tetragonal CaPdGa2Si (I4mm) was studied in PET-OMat-S (machine-learned potential), where its polycrystalline shear modulus in the Voigt-Reuss-Hill approximation equals 29.47 GPa, its Young's modulus E in the Hill approximation equals 78.00 GPa, its elastic modulus C11 equals 92.30 GPa, its elastic modulus C12 equals 52.10 GPa, its elastic modulus C13 equals 63.40 GPa and its elastic modulus C33 equals 139.1 GPa.